First-principles data

* HfNb2Pt intermetallic in P4_2/mmc: HSE06 density of states within about 0.2 eV of the Fermi level 0.479 states/eV per atom
* magnesium scandium oxide Mg2Sc6O in Fm-3m: LAK density of states within about 0.2 eV of the Fermi level 0.901 states/eV per atom
* Ca4Pd4ZnHg intermetallic in C2/m: MS0 density of states within about 0.2 eV of the Fermi level 0.411 states/eV per atom
* TiIn6 intermetallic in Fm-3m, using the ZrIn6 cell parameters: LDA density of states within about 0.2 eV of the Fermi level 0.628 states/eV per atom
* TiS in P63/mmc: HSE06 density of states within about 0.2 eV of the Fermi level 0.349 states/eV per atom, mean Fermi velocity 3.254 10⁵ m/s
* Zr2CoNi in P21/m, at 12 GPa: HISS density of states within about 0.2 eV of the Fermi level 0.548 states/eV per atom
* SnAs in P63/mmc, on the lattice of AlAs: r2SCAN density of states within about 0.2 eV of the Fermi level 0.271 states/eV per atom, mean Fermi velocity 10.06 10⁵ m/s
* lanthanum ruthenium rhodium arsenide LaRuRhAs2 in I-4m2, using the CaRuRhAs2 cell parameters: vdW-DF2 (remark: doubtful: it relaxed to a cell whose proportions differ from the given one's by over 8%) density of states within about 0.2 eV of the Fermi level 0.653 states/eV per atom
* ruthenium palladium silicide RuPdSi2 in Fm-3m, using the RuPdGa2 cell parameters: HSE06 density of states within about 0.2 eV of the Fermi level 0.717 states/eV per atom, mean Fermi velocity 4.709 10⁵ m/s
* YHfIn2 intermetallic in P4/mmm: LDA density of states within about 0.2 eV of the Fermi level 0.773 states/eV per atom, mean Fermi velocity 3.630 10⁵ m/s
* niobium zinc carbide Nb2ZnC in P6_3/mmc, +1% biaxial strain parallel to (10-10): r2SCAN density of states within about 0.2 eV of the Fermi level 0.331 states/eV per atom, energy relative to the unstrained cell 2.436 meV/atom, mean in-plane stress, positive in tension 2.857 GPa
* Mg5Cu intermetallic in P-62m: PBEsol density of states within about 0.2 eV of the Fermi level 0.283 states/eV per atom, Drude plasma energy (mean over directions) 6.213 eV, Drude plasma energy (in the basal plane) 5.951 eV, Drude plasma energy (along c) 6.708 eV, resistivity times mean free path, ρλ (mean over directions) 13.18 10⁻¹⁶ Ω m², resistivity times mean free path, ρλ (in the basal plane) 14.12 10⁻¹⁶ Ω m²